First-principles data

Within DFT-LDA, wurtzite CdO (space group P63mc) (+3% biaxial strain in the (10-10) plane) is found to have a minimum optical phonon frequency ω_min at the Γ point (imaginary modes negative) of 46.37 cm^-1.
Within r2SCAN meta-GGA, Ga5AlP4Sb2 (space group Pmm2) is found to have a minimum optical phonon frequency ω_min at the Γ point (imaginary modes negative) of 53.52 cm^-1, a directionally averaged lattice thermal conductivity κL at 300 K of 21.31 W/m·K and a mean κ_lat of the monoisotopic crystal at T = 300 K of 21.79 W/m·K.
Within DFT (PBEsol), GaAlNAs (space group R3m) is found to have a minimum optical phonon frequency ω_min at the Γ point (imaginary modes negative) of 51.58 cm^-1.
Within SG4, In2GaAsSb2 (space group P3m1) ((0001) in-plane biaxial strain of +0.75%) is found to have a minimum optical phonon frequency ω_min at the Γ point (imaginary modes negative) of 24.49 cm^-1.